First-principles data

Q: What does rev-vdW-DF2 on r2SCAN+rVV10 geometries give for one Xe atom in a-Si:H with 10 at.% H (H12Si108 model) (at one cell's bottleneck, in a ring of 11 Si atoms, centred 2.19 Å from the nearest atom of the undisturbed glass, closest contact Xe to Si 2.90 Å) (remark: not checked against measurements; a learned potential made the glass; bonds of the glass change; a lower path may be missing)?
A: The barrier to permeation (highest point of the easiest path through the glass, relative to the free gas) is 5.71 eV and the barrier to diffusion (highest point of the easiest path through the glass, relative to the lowest site) is 5.79 eV.

Task: estimate the RPBE on r2SCAN geometries result for the point defect Ge_Mo in AlMo3 (Pm-3n) (chemical potentials bounded by the elemental phases or spontaneous vacancy formation, competing compounds not considered) (remark: not checked against measurements).
Answer: solution energy (Mo-rich, Ge from bulk Ge) 1.56 eV and solution energy (Al-rich, Ge from bulk Ge) 1.26 eV

Q: What does HSE06-D3(BJ)//r2SCAN+rVV10 give for the reaction Si-H* + TaCl5 → Si-Cl* + TaHCl4 (ligand's swap with surface hydrogen) on Si(100)-2×1 fully terminated by H–Si–Si–H dimers (1.18 nm² supercell) (remark: its k-points omit Γ, so the gap may be too wide)?
A: The lowest unoccupied level of the slab (after the step, with any gaseous product gone, relative to vacuum) is -3.61 eV.

Task: estimate the rev-vdW-DF2 result for an ordered monolayer of the carboxylic acid C7H6O2 (R-COOH → RCOO* + ½ H2, R = phenyl) on bare (110)-oriented copper surface (4.46 molecules/nm², 2 per cell).
Answer: mean number of bonds to the surface 2 per molecule and mean bond length from the molecule's O to the surface's Cu 1.94 Å

Q: What does r2SCAN+rVV10 give for the reaction Si-H + HBr → Si-Br + H2 of one molecule with one Si-H bond in Si-rich a-SiN:H with 13 at.% H (Si52N56H16 model) (at one 1.49 Å bond picked as typical, with the attacked Si bonded to 2 H and 2 N, and the leaving H to 1 Si, with the molecule beside it, before it reacts) (remark: the glass is a bond-switching model)?
A: The distance from the attacked Si to the leaving H is 1.48 Å, the distance from the attacked Si to the molecule's Br is 2.92 Å, the distance from the molecule's Br to the transferred H is 1.49 Å and the distance from the leaving H to the transferred H is 2.17 Å.

Q: What does HISS give for an O vacancy with added H near the interface of orthorhombic Hf0.5Zr0.5O2(100) on amorphous SiO2 (5.7 Å into the amorphous SiO2 from interface 1) (remark: one site in one model; a metastable level in HSE06; the passivant doesn't stay bonded at the defect; includes a wider rearrangement of the stack; its depth differs with its charge; the same calculation in HSE06 missed its lab check)?
A: The transition level above valence band of orthorhombic Hf0.5Zr0.5O2 (+3/+2) is 4.01 eV.

Task: estimate the ωB97X-D3(BJ) result for the reactant complex (RC) for the ligand-exchange reaction RhCl(CO)2 + SiF4 → RhF(CO)2 + SiClF3 in the gas phase (spin multiplicity 1).
Answer: entropy at 298 K and 1 bar relative to the separated reactants -152.3 J/(mol K) and total Hirshfeld charge on the first reactant's atoms -0.03 e

Q: What does HSE06 + one-dimensional multiphonon theory give for Ir on Ga's site in zinc-blende GaAs (F-43m) (net spin 1 μB at charge +1 and 2 μB at charge 0) (remark: the spin is unsure; from an extrapolated curve; other routes probably dominate; such values missed their lab check badly, and real capture can be far faster)?
A: The direct multiphonon capture cross-section at 300 K (hole capture at charge 0) is 1.3e-17 cm², the direct multiphonon capture cross-section at 150 K (hole capture at charge 0) is 2.1e-19 cm², the direct multiphonon capture cross-section at 450 K (hole capture at charge 0) is 1e-16 cm², the direct multiphonon capture coefficient at 300 K (hole capture at charge 0) is 1.9e-10 cm³/s and the activation energy of the capture cross-section near 300 K (hole capture at charge 0) is 0.15 eV.

Q: What does DD-PBE0 give for hydrogen interstitial (H_i) in a-In-Ga-Zn-O with In:Ga:Zn = 4:1:1 (E_F − E_CBM = 0, Δμ = 0 with respect to ½H2) (remark: a learned potential made the glass; not checked against measurements)?
A: The standard deviation over sites of the formation energy (charge +1) is 0.23 eV.

Task: estimate the r2SCAN + one-dimensional multiphonon theory with HSE06 coupling result for Tc on Sn's site in rutile SnO2 (P42/mnm) (net spin 1 μB at charge +2 and 2 μB at charge +1) (remark: other routes probably dominate; depends on where the coupling is taken; such values missed their lab check badly, and real capture can be far faster).
Answer: direct multiphonon capture cross-section at 300 K (electron capture at charge +2) 1.3e-19 cm²

Q: What does DFT-r2SCAN give for interstitial Cl in ZrSi2 (Cmcm) (most stable site, Cl takes a site of Si and pushes that atom out, Cl next to 2 Zr and 7 Si, host Si displaced off the lattice sites, Cl taken from HCl with release of H2) (remark: not checked against measurements)?
A: The solution energy (without zero-point energy) is 4.79 eV and the solution energy (with zero-point energy) is 4.78 eV.

Q: What does DD-r2SCAN give for the point defect W_i in alpha-Al2O3 (total magnetization (μB): 2 for q = +2, 1 for q = +1)?
A: The transition level above valence band (+2/+1) is 6.68 eV and the transition level below conduction band (+2/+1) is 3.47 eV.

Q: What does DFT-HSE06 give for Hf on Al's site next to Si on Al's site in wurtzite AlN (P63mc) (charge -1, spin 1/2, about Cs symmetry, nucleus: Si with 3 N at 1.85 to 1.87 Å and 1 Hf at 2.58 Å, part of the defect, 2.58 Å from the atom with the most spin) (remark: the isotropic part lacks core polarization)?
A: The principal ²⁹Si hyperfine value (smallest in size) is 104 MHz, the principal ²⁹Si hyperfine value (middle in size) is 130 MHz and the principal ²⁹Si hyperfine value (largest in size) is 144 MHz.

Task: estimate the one-shot HSE06 on r2SCAN+rVV10 orbitals and geometries result for an isolated slab with 5 metal-atom layers built from bulk non-polar Pbcn Hf0.5Zr0.5O2 in the (111) orientation (orientation given in the axes of a 4.9 × 5.7 × 5.2 Å cell, Hf planes alternating with Zr planes, 2 H2O per surface, in-plane cell area 48 Å²) (remark: the same calculation in r2SCAN+rVV10 missed its lab check; the bare film is only metastable; it may have no barrier to the lower form; only metastable).
Answer: energy change from the bare film (per H2O taken up, negative if favorable) -1.585 eV

Q: What does r2SCAN ΔSCF on r2SCAN+rVV10 geometries give for a surface Pt atom (bonded to 9 Pt, and to 2 C of the adsorbate; 0.2 Å above the adsorbate-free surface's top heavy atom) beside intact adsorbed hexafluoroacetylacetone (enol) on bare (111)-oriented platinum surface (adsorption density 0.94 nm⁻²) (remark: its lab check passed, but had no case like this)?
A: The core-level Pt 4f7/2 binding energy (from the Fermi level, calibrated to one measured line) is 71.62 eV, the core-level Pt 4f7/2 binding-energy shift (relative to the substrate's own line) is 0.56 eV, the initial-state part of the Pt 4f7/2 shift (relative to the substrate's own line) is 0.23 eV and the final-state (screening) part of the Pt 4f7/2 shift (relative to the substrate's own line) is 0.33 eV.

Q: What does LDA on r2SCAN+rVV10 geometries give for the Al(001)/PbTiO3(001)/SrRuO3(001) capacitor, listed top to bottom, with SrO-ended SrRuO3 and tetragonal P4mm PbTiO3, in short circuit (slab of 17 cation planes, TiO2-terminated, cubic perovskite SrRuO3 and fcc Al strained to fit the film, sharp single-domain model, P directed toward the bottom interface) (remark: the same calculation in HSE06 missed its lab check; an electrode reconstructed; carriers spilled into the film in r2SCAN+rVV10, so barriers and fields reflect a pinned band edge, not the interface)?
A: The electron barrier (interface that the polarization points away from) is -0.13 eV, the electron barrier (interface that the polarization points toward) is -0.19 eV, the hole barrier (interface that the polarization points away from) is 1.73 eV and the hole barrier (interface that the polarization points toward) is 1.79 eV.

Q: What does DFT-r2SCAN give for a Ga atom (bonded to 4 O at 1.79 to 1.89 Å) (the lower in coupling of 2 such) in a-InGaO (In:Ga = 1:5) (non-defective cell, melt-quench realization 6) (remark: such values missed their lab check; a learned potential made the glass)?
A: The quadrupole coupling C_Q of ⁷¹Ga is -20.3 MHz and the field-gradient asymmetry η is 0.44.

Q: What does r2SCAN+rVV10 give for the band of the Si-O stretch of O bonded to B and Si (mixed with the B-Cl stretch of Cl bonded to B; one mode per cell) at the reacting site after the step O-SiMe3* + BCl3 → O-BCl2* + SiMe3Cl (earlier: SiMe3(NMe2) binds at O-H and loses NMe2 as HNMe2) on α-cristobalite SiO2(101) surface with 4.9 single silanol groups per nm² (cell area 1.6 nm²) (remark: the product may have lower forms)?
A: The mean length of the stretching bonds is 1.640 Å, the Cartesian force constant between the bond's two atoms (along the bond) is 20.8 eV/Å² and the share of the named motion in the band is 45 %.

Task: estimate the TASK result for Ta_Al defect near the interface between amorphous Al2O3 and the amorphous InGaZnO4 beneath it (layer: amorphous Al2O3, distance from interface 2: 0.4 Å, bonded atoms: 4 O) (remark: one site in one model; shallow levels aren't counted; includes a wider rearrangement of the stack).
Answer: stable charge across the gap of amorphous InGaZnO4 2 e

Q: What does HSE06 ΔSCF on r2SCAN+rVV10 geometries give for a surface N atom (bonded to H and 2 Si, and to W of the adsorbate; 0.7 Å below the adsorbate-free surface's top heavy atom) beside intact adsorbed WF6 on amorphous Si3N4 (F: 4.3 nm⁻², NH: 4.3 nm⁻²) (adsorption density 0.86 nm⁻²) (remark: its lab check passed, but had no case like this; one small patch, and a learned potential made the glass; the surface is metastable, as it has a lower form; at best metastable, as a reacted form is lower)?
A: The core-level N 1s binding energy (from the vacuum level of the adsorbate-free surface, calibrated to one measured line) is 403.86 eV and the core-level N 1s binding-energy shift (relative to the substrate's own line) is 0.95 eV.

Q: What does PBEsol on HSE06 geometries give for Na_Mg-H_i in rock-salt MgO (charge -1, spin 1/2, about C3v symmetry, nucleus: Mg with 1 H at 1.86 Å and 6 O at 2.09 to 2.19 Å, 1.86 Å from the atom with the most spin, mean of 3 alike) (remark: this charge is never the stable one)?
A: The net spin on the atom (in its Voronoi cell) is 0.003 electrons.

Q: What does PBEsol ΔSCF on r2SCAN+rVV10 geometries give for a C atom (bonded to 2 C and N) of intact adsorbed aniline on clean Cu2O(111) (adsorption density 0.81 nm⁻²) (remark: not checked against measurements; another termination may be more stable; the surface is metastable, as it has a lower form; includes a rearrangement of the slab; less sure, as electrons probably drifted into a level that the hole pulls down)?
A: The core-level C 1s binding-energy shift (relative to C bonded to N and 2 C in gaseous aniline) is -0.24 eV.

Task: estimate the r2SCAN+rVV10 result for the reaction Si-O + H2S → Si-SH + H-O of one molecule with one Si-O bond in amorphous SiOC (9 at.% C, no H, modeled as Si42C10O64) (for one representative 1.66 Å Si–O bond, attacked Si coordinated by 3 O and 1 C, leaving O by 2 Si, Si–O–Si angle 129°) (remark: barely checked against measurements; the glass is a bond-switching model; probably about 0.2 eV too low, to judge by coupled cluster on molecules; a higher saddle may lie on the way).
Answer: transition-state energy (relative to the free gas and the empty glass) 2.37 eV and activation barrier (from the molecule's lowest state beside the bond) 2.82 eV

Task: estimate the TASK on r2SCAN geometries result for Zn2SnO4 (P4122) doped with Ge on 3.12% of the Zn sites (7.7×10²⁰ cm⁻³) (neutral dopant in a periodic supercell, site coordinated by 6 O, undoped r2SCAN lattice parameters, site symmetry 2, without SOC) (remark: not checked against measurements; another form is close in energy, and other methods may prefer it; the Fermi level is uncertain).
Answer: Fermi level above the conduction band edge 1.296 eV

Task: estimate the DFT-r2SCAN result for an O atom (bonded to 2 Ga and 2 Zn at 1.81 to 2.25 Å) in a-GaZnO (Ga:Zn = 5:1) (non-defective cell, melt-quench realization 8) (remark: such values missed their lab check; a learned potential made the glass; the sign means little, as η is near 1).
Answer: quadrupole coupling C_Q of ¹⁷O -2.78 MHz and field-gradient asymmetry η 0.97

Task: estimate the r2SCAN with HSE06 band edges result for interstitial Ta in Zn4SeS3 (P-43m) (an ordered alloy) (remark: a lower state may be missing).
Answer: zero phonon line (hole capture at charge +1) 2.06 eV, relaxation energy (hole capture at charge +1) 0.83 eV, mean phonon energy (hole capture at charge +1) 20 meV, lower bound on the Huang Rhys factor (hole capture at charge +1) 40.8, classical barrier to nonradiative capture (hole capture at charge +1) 0.46 eV and emission width at 300 K (hole capture at charge +1) 0.50 eV

Q: What does harmonic transition-state theory on rev-vdW-DF2 give for the reaction SiH2SiH2* → 2 SiH2* on Sc/Si-terminated ScSi(010) (axes c < a < b) (remark: this method missed its lab check on barriers)?
A: The log10 of the forward rate constant in s⁻¹ (200 °C) is 6.1, the log10 of the forward rate constant in s⁻¹ (300 °C) is 7.3, the log10 of the forward rate constant in s⁻¹ (400 °C) is 8.1 and the log10 of the backward rate constant in s⁻¹ (300 °C, per site at unit coverages) is 6.7.

Q: What does r2SCAN+rVV10 give for the reaction S-S + H2O → S-OH + H-S of one molecule with one S-S bond in amorphous phase of GeS2 (one 2.06 Å target bond screened for a low TS, attacked S coordinated by 1 S and 1 Ge, leaving S coordinated by 1 S and 1 Ge at 106° to the bond) (remark: this method missed its lab check on reaction energies; a learned potential made the glass)?
A: The free energy of reaction (each gas at 1 bar, 25 °C) is 1.23 eV, the free energy of reaction (each gas at 1 bar, 400 °C) is 1.83 eV and the free energy of reaction (each gas at 1 bar, 900 °C) is 2.57 eV.

Task: estimate the DD-PBE0 on HSE06 geometries result for Al_Hf-Lu_Hf in monoclinic HfO2 (charge -1, spin 1/2, about C1 symmetry, nucleus: Lu with 7 O at 2.13 to 2.57 Å, part of the defect, 2.57 Å from the atom with the most spin) (remark: this charge is never the stable one).
Answer: net spin on the atom (in its Voronoi cell) 0.009 electrons

Q: What does HSE06 on r2SCAN geometries give for the Se primary knock-on atom (PKA) in WSe2 (2H stacking, CN = 3 (W), N = 150 atoms, T = 0 K, lattice from r2SCAN+rVV10, recoil tilted ~3° from [000-1], 128° from the vector to a bonded atom, impact parameter b = 0.2 Å for the W 4.9 Å downrange, E_PKA = 46.9 eV, single run) (remark: not checked against measurements; run without spin, though a magnetic state lies lower)?
A: The energy stored in the relaxed damage is 8.94 eV.

Q: What does harmonic transition-state theory on optB88-vdW//rev-vdW-DF2 give for the reaction Ti(N(CH3)2)2Cl2* → Ti(N(CH3)2)Cl2* + N(CH3)2* on Al-terminated Al3Ti(110) precovered with 7.1 CH3 per nm² (1.4 nm² cell) (remark: the same calculation in rev-vdW-DF2 missed its lab check on clean surfaces' barriers; the layer has a lower arrangement that the search missed; the layer rearranges into a higher form than its reference, and a lower one may exist; the search may have missed a lower arrangement of the layer; the layer is metastable; only an estimate, as no saddle converged; may be too fast, as any rise to the separated fragments isn't counted)?
A: The log10 of the reaction probability per collision from the gas (300 °C, if the layer doesn't block it) is -30.9.

Q: What does HSE06 on r2SCAN geometries give for an In atom (bonded to 5 O; 3.63 Å from the defect) at interstitial H (charge -1; as a hydroxyl; nearest metals In at 2.6 Å, Zn at 2.6 Å, Zn at 2.6 Å, In at 2.7 Å and In at 2.8 Å) in amorphous multicomponent oxide with In, Ga and Zn cations in a mole ratio of 2:1:2 (remark: such values missed their lab check, which had only other elements; a learned potential made the glass; it may ionize in a larger cell; metals trap two of the electrons, and in HSE06 such forms are almost never as stable as charge +1)?
A: The quadrupole coupling C_Q of ¹¹⁵In is 186 MHz.